DFT results

* C14 LuMg₂: DFT-r2SCAN calculated energy band gap 0.00 eV
* rhombohedral Li₁₅Cu₈Ge₆ (space group R3̄m): BEEF-vdW formation enthalpy -0.27 eV per atom
* monoclinic Ba₂SrTeO₆ (space group C2/m): DFT-r2SCAN total magnetic moment per atom 0.00 Bohr magnetons per atom
* monoclinic KH₄ClF₄ (space group C2): r2SCAN+rVV10 ρ_calc 2.05 g/cc, cohesive energy 3.32 eV per atom